Simulation summary

| Crystal | Symmetry | Theory | Formation energy [eV/atom] |
|---|---|---|---|
| tetragonal In$_{4}$GeS$_{3}$ | I4/mmm | DFT-PBEsol | -0.36 |